Calculated properties

[r²SCAN+rVV10] rhombohedral Y8Pt3PTe4 (space group No. 166): g(EF) = 0.73 per eV per atom
[r²SCAN] trigonal V10Si6B (space group No. 162): g(EF) = 0.58 per eV per atom
[r²SCAN] monoclinic La2Cu2Si (space group No. 12): g(EF) = 0.70 per eV per atom
[r²SCAN] orthorhombic AuSn3As2 (space group No. 71): g(EF) = 0.43 per eV per atom
[r²SCAN] Ti3Ni (space group Pm-3n): g(EF) = 0.88 per eV per atom
[r²SCAN] Ca2Mg (space group P4/mmm): g(EF) = 0.90 per eV per atom
[r²SCAN] PrMg12 (space group I4/mmm): g(EF) = 0.36 per eV per atom
[r²SCAN] monoclinic CaAg3O(PO4)3 (space group No. 11): g(EF) = 0.15 per eV per atom
[r²SCAN] monoclinic manganese(III) sulfide (space group No. 12): g(EF) = 0.26 per eV per atom
[r²SCAN] Cu4NiGe2S7 (space group C2): g(EF) = 0.046 per eV per atom
[r²SCAN] monoclinic Ba3TaO6 (space group No. 12): g(EF) = 0.47 per eV per atom
[r²SCAN] hexagonal Sc4C2SbSe (space group No. 187): g(EF) = 0.17 per eV per atom
[r²SCAN] triclinic Sr4Hf3IrO12 (space group No. 2): g(EF) = 0.087 per eV per atom
[r²SCAN] hexagonal LaRh6SiSb3 (space group No. 187): g(EF) = 0.57 per eV per atom
[r²SCAN] CuMnS4 (space group P21/c): g(EF) = 0.29 per eV per atom
[r²SCAN] orthorhombic Sr3Ni7N4 (space group No. 71): g(EF) = 0.35 per eV per atom
[r²SCAN] Pt2SnBi (space group Pmmn): g(EF) = 0.42 per eV per atom
[r²SCAN] orthorhombic TiIr2 (space group No. 65): g(EF) = 0.56 per eV per atom
[r²SCAN] orthorhombic MnIr3 (space group No. 65): g(EF) = 0.89 per eV per atom
[r²SCAN] cubic LaPt4Sn (space group No. 216): g(EF) = 0.65 per eV per atom
[r²SCAN] orthorhombic YPtGe (space group No. 62): g(EF) = 0.39 per eV per atom
[r²SCAN] MAX-phase V2GaN: g(EF) = 0.68 per eV per atom
[r²SCAN] orthorhombic TiAl2 (space group No. 65): g(EF) = 0.36 per eV per atom
[r²SCAN] orthorhombic MoGa2 (space group No. 63): g(EF) = 0.28 per eV per atom